DFT results

1. ordered In0.75Al0.25As in P-43m, cubic, P substituting for In, alloy with an ordered atomic arrangement: DD-RSH-CAM highest thermodynamically stable charge state 2 e, lowest stable net charge 0.00 e
2. amorphous HfO2 with 6.7 F per nm², inhibitor layer of (dimethylamino)trimethylsilane (bound by SiMe3(NMe2) + F* → C2H6N* + SiC3H9F), 1.19 nm² cell: ωB97M-V//r2SCAN+rVV10 (remark: r2SCAN+rVV10 missed its lab check on layers' densities and losses; another form might fill its gaps; one patch of a glass that a learned potential made; the slab has a lower form; this layer may not form) incremental reaction energy per molecule from 1.7 to 2.5 molecules per nm² -0.08 eV, incremental reaction energy per molecule from 2.5 to 3.3 molecules per nm² 0.44 eV
3. gas-phase oxidative addition Ru(cymene) + HCl → RuH(cymene)Cl, cymene: p-cymene: ωB97X-D3(BJ) internuclear distance R(Cl-H) of the ruptured bond in the reaction product 2.75 Å, Mayer bond order of the broken Cl-H bond in the product 0.00, interatomic distance R(Ru-Cl) of the newly created bond in the product 2.28 Å, MBO(Ru–Cl) for the new bond in the product 0.88, interatomic distance R(Ru-H) of the newly created bond in the product 1.60 Å, MBO(Ru–H) for the new bond in the product 0.93
4. amorphous form of InGaZnO4, In atom (bonded to 5 O; 2.92 Å from the defect) at interstitial H (charge +1; as a hydroxyl; nearest metals Ga at 2.4 Å, In at 2.5 Å, In at 2.7 Å, In at 2.9 Å and In at 3.0 Å): r2SCAN meta-GGA (remark: such values missed their lab check, which had only other elements; a learned potential made the glass; the sign means little, as η is near 1) quadrupole coupling constant C_Q of ¹¹⁵In 287 MHz, η (EFG) 0.97
5. amorphous In-Ga-Zn-O (In:Ga:Zn = 1:2:1), O atom (bonded to 1 In, 1 Ga and 1 Zn; 2.41 Å from the defect) at an O vacancy holding two H (charge +2; as one H on metal and a hydroxyl; the missing O was bonded to 2 In, 1 Ga and 1 Zn; nearest metals Zn at 2.0 Å, Ga at 2.1 Å, In at 2.5 Å, In at 2.9 Å and Ga at 3.2 Å): r2SCAN meta-GGA (remark: not checked against measurements; a learned potential made the glass; without the cell's charged background, about 0.2 eV higher per unit of positive charge; with the core hole its sign may differ) initial-state O 1s core-level binding energy shift relative to the O average in the defect-free film -0.37 eV, initial-state ΔBE(O 1s) vs. the same atom without the defect 0.05 eV
6. beta-Ga2O3, H interstitial neighboring a native O interstitial, lowest-energy structure taken separately for each charge: HSE06 hybrid DFT (remark: the pair may not be bound; not checked against measurements) (2+/+) double donor level above the valence band 0.89 eV, pressure dependence of the (+2/+1) level above EV, d(ET − EV)/dP -9 meV/GPa, pressure dependence of the (+2/+1) level depth below EC, d(EC − ET)/dP 55 meV/GPa
7. zinc-blende GaP, B substituting for P, -2 charge state, 1 × 10²⁰ defects per cm³, excluding phonon scattering by free carriers: PBEsol (partly with r2SCAN force constants) + T-matrix and Boltzmann transport (remark: the same calculation in r2SCAN missed its lab check on dopants that give free carriers; the defect's scattering is probably a little low) LTC at 300 K with the defect modelled solely by changes in interatomic force constants 71.5 W/(m·K)
8. SiC in F-43m, cubic, coherent (111) twin boundary, ortho-twin, ε⊥ = −3%, work term at constant σ⊥ included: PBEsol on r2SCAN geometries electron potential-energy step across the fault, towards the cation face 0.168 eV
9. amorphous InGaO_x (In/Ga = 3/1), In atom (bonded to 5 O; to 6 O without the defect; 2.49 Å from the defect) at an O vacancy holding one H (charge -1; as H on metal; the missing O was bonded to 3 In and 1 Ga; nearest metals Ga at 1.6 Å, In at 2.3 Å, In at 2.6 Å, In at 3.0 Å and In at 3.6 Å): HSE06 on r2SCAN geometries (remark: such values missed their lab check, which had only other elements; a learned potential made the glass; it may ionize in a larger cell; metals trap two of the electrons, and in HSE06 such forms are almost never as stable as charge +1) quadrupole coupling constant C_Q of ¹¹⁵In 290 MHz
10. polar orthorhombic (space group No. 29) ZrO2 with Sn on 6.25% of cation sites and uncompensated V_O on 1.56% of the O sublattice, 0 GPa, Zr30Sn2O63 quasirandom supercell, single configuration, single domain, 1-axis on the long axis, 3-axis on the polarization vector as defined from cubic fluorite: r2SCAN meta-GGA (remark: not checked against measurements) d33 -1.7 pm/V, d31 -6.0 pm/V, d32 -3.5 pm/V, d15 -5.7 pm/V, d24 8.3 pm/V, d33,f with in-plane substrate clamping, along c -4.19 pm/V
11. gas-phase dissociative ionization e⁻ + HfCl3(NHtBu) → HfCl2(NHtBu)⁺ (rearranged) + Cl + 2 e⁻: B2GP-PLYP-D3(BJ)//ωB97X-D3(BJ) (remark: not checked against measurements) thermochemical threshold at 0 K 11.72 eV
12. amorphous InZnO_x (In/Zn = 5/1), In atom (neighbours O at 2.03, 2.09, 2.11, 2.26 and 2.28 Å; nearest metal In at 2.99 Å; 2.39 Å from the defect) at interstitial H (charge +1; as a hydroxyl; nearest metals In at 2.4 Å, Zn at 2.5 Å, In at 2.6 Å, Zn at 2.9 Å and In at 3.2 Å): r2SCAN ΔSCF (remark: not checked against measurements; a learned potential made the glass; without the cell's charged background, about 0.2 eV higher per unit of positive charge) core-electron binding energy shift ΔCEBE of In 3d from the In mean in the defect-free film 0.29 eV
13. pristine β-Si3N4(0001), surface N atom (bonded to 2 Si, and to In of the adsorbate; 0.3 Å below the adsorbate-free surface's top heavy atom; one of 3 alike) beside reacted InMe3 (split into In (on N) and 3 × CH3 (on Si)), θ = 0.67 nm⁻²: r2SCAN on r2SCAN+rVV10 geometries (remark: the surface is metastable, as it has a lower form; other products may be lower) ground-state QTAIM charge of N -2.04 e, Bader atomic charge q(N) in the core-hole final state, hole charge counted -1.59 e
14. bare Ru(0001), dichlorobis(cyclopentadienyl)hafnium adsorbed on a full inhibitor layer of butanethiol (bound by BuSH → C4H9S* + ½ H2; 5.7 per nm²), less one molecule per cell,, 1.57 nm² cell: rev-vdW-DF2//r2SCAN+rVV10 (remark: not checked against measurements) adsorption energy for molecular (undissociated) adsorption, negative if favorable -0.55 eV
15. biaxially strained Cl-covered Si(001)-(2×1), ε = +3.0%, reaction SiH4(g) + Cl* → H* + SiH3Cl(g) (exchange with a surface group; the two bonds swap partners) at a surface Si atom, periodic surface cell, 2.51 nm²: HSE06-D3(BJ)//r2SCAN+rVV10 (remark: not checked against measurements) reactant adsorption energy (negative if bound) -0.17 eV, overall reaction energy, from separated reactants to separated products 0.04 eV, reaction energy ΔE, separated reactants → adsorbed products (before desorption) -0.15 eV, energy of desorption of the gaseous product 0.19 eV
16. Gd-Ta co-doped m-HfO2 (P21/c), 3.12 cat% Gd and 3.12 cat% Ta, relaxed lattice parameters and positions (zero stress), one Hf30GdTaO64 SQS, no configurational averaging: HSE06 hybrid DFT (remark: not checked against measurements; 4f levels left out) calculated energy gap (counting any defect levels) 5.25 eV
17. interstitial O near the a-HfO2/a-SiO2 interface, 1.8 Å into the amorphous HfO2 from interface 2, bonded to 4 Hf at charge +2, bonded to 2 Hf + 1 Si at charge -2: TASK (remark: one site in one model; includes a wider rearrangement of the stack; the defect moves or rebonds away from this site; not converged with the cell's size; its depth differs with its charge; the same calculation in HSE06 missed its lab check) E(0/-2) − EV, with EV of amorphous HfO2 0.89 eV
18. Ge-I, C interstitial, μ_tot(q = 0) = 0 μB, μ_tot(q = -1) = 1 μB: HSE06 + one-dimensional multiphonon theory (remark: the spin is unsure; a lower electronic state was found; the carrier changes its orbital on the way; one vibration describes it poorly; other routes probably dominate; such values missed their lab check badly, and real capture can be far faster) direct MPE hole capture cross section at 300 K (initial charge -1) 2.2e-16 cm², direct MPE hole capture cross section at 150 K (initial charge -1) 2.4e-18 cm², direct MPE hole capture cross section at 450 K (initial charge -1) 8.2e-16 cm², nonradiative hole capture coefficient at 300 K, direct multiphonon emission, for a centre initially in charge state -1 4.2e-09 cm³/s, activation energy of the hole capture cross section near 300 K for charge state -1 0.11 eV
19. gas-phase reaction Sb(SiMe3)3 + H2O → Sb(SiMe3)2(OH) + SiHMe3: transition-state theory on ωB97M(2)//PBE0-D3(BJ) (remark: not checked against measurements; the barrier from the reactants' complex may be much higher) log10(k_obs/s⁻¹) under pseudo-first-order conditions, 100 Pa co-reactant, 200 °C -23.1, log10(k_obs/s⁻¹) under pseudo-first-order conditions, 100 Pa co-reactant, 300 °C -18.6, log10(k_obs/s⁻¹) under pseudo-first-order conditions, 100 Pa co-reactant, 400 °C -15.3
20. SiN(C(CH3)(NCH(CH3)2))(CH(CH3)2) adsorbed on Si-terminated CoSi2(111): rev-vdW-DF2 (remark: this method missed its lab check) formation energy referenced to gas-phase CH4, NH3, SiH4 and H2 4.46 eV
21. pristine (110) facet of Mo, ordered monolayer of the carboxylic acid C9H18O2 (R-COOH → RCOO* + ½ H2, R = octyl), molecules packed at 4.77 per nm², 1 to a cell: rev-vdW-DF2 (remark: this kind of calculation missed its lab check; a carboxylate has bent over, and binds through its carbon too) monolayer thickness (top atom of the uncoated surface to top atom of the molecules, excluding H) 10.2 Å
22. gas-phase reaction IrCl2 → IrCl + Cl: PBE0-D3(BJ) (remark: not checked against measurements; spin-orbit coupling is treated only roughly) BDE at 298 K 401.8 kJ mol⁻¹, ΔS(298 K, 1 bar) for the reaction 130 J/(mol K)
23. decomposition step of surface-bound cyclic C(CH2CH3)CH2CH2CH2CH2 to cyclic C(CH2CH3)CH2CH2CH2CH plus adsorbed H on Ni(111): RPBE//rev-vdW-DF2 barrier height from the adsorbed reactant to the transition state 0.61 eV
24. isolated neutral Ta–Ir diatomic system, head-on approach along the lowest potential curve found, at the stated c.m. energy: scalar-relativistic Hartree-Fock (remark: not checked against measurements) minimum internuclear distance at a collision energy of 300 eV 0.987 Å, minimum internuclear distance at a collision energy of 1000 eV 0.762 Å, minimum internuclear distance at a collision energy of 3000 eV 0.580 Å